Calculated properties

Fe5Ag3PtNi in Pmm2
functional: HSE
remark: doubtful: it includes the strain energy of another functional's geometry
Fe5Pt4Ni–Fe5Ag4Ni mixing energy (Pmmm endmembers as reference): -8.497 meV/atom